We ran DFT (PBEsol) on intergranular diffusion of C along the Σ13 (431)[-111] symmetric tilt grain boundary of bcc Mo (remark: the same calculation in r2SCAN missed its lab check) and found that its E_segr vs the solute in its ground-state site in bulk Mo (<0 = bound) is -1.77 eV.